Simulation summary

Ba₂H₆Zn (space group P-3m1), ε_biax = -1.2% in the (0001) plane by r²SCAN => strain normal to the (0001) plane 0.599 %
CdHg₂Se₅Zn₂ (space group R3m), ε_biax = +3.6% in the (0001) plane by r²SCAN => strain normal to the (0001) plane -2.732 %
As₃In₄Sb (space group R3m), ε_biax = -0.5% in the (0001) plane by r²SCAN => strain normal to the (0001) plane 0.295 %
CdHg₄MgTe₆ (space group P3m1), ε_biax = +1.5% in the (0001) plane by r²SCAN => strain normal to the (0001) plane -1.234 %
Al₂InN₄Sc (space group R3m), ε_biax = +0.5% in the (0001) plane by r²SCAN => strain normal to the (0001) plane -0.178 %
HfSn2Te6 (space group P-3m1), +2% biaxial strain in the (0001) plane by r²SCAN+D3(BJ) => strain normal to the (0001) plane -2.562 %
AgF (space group P6₃/mmc), ε_biax = -2.4% in the (0001) plane by r²SCAN => strain normal to the (0001) plane 2.457 %
Hf₂Se₆Ti (space group R-3), ε_biax = +3% in the (0001) plane by r²SCAN+D3(BJ) => strain normal to the (0001) plane -1.479 %